Computed values

compound & space group & method & lowest optical phonon at the zone centre (negative if imaginary) [cm⁻¹] \\
\hline
FeGa2Si & P63/mmc, no. 194 & PET-OMat-S (machine-learned potential) & 89.91 \\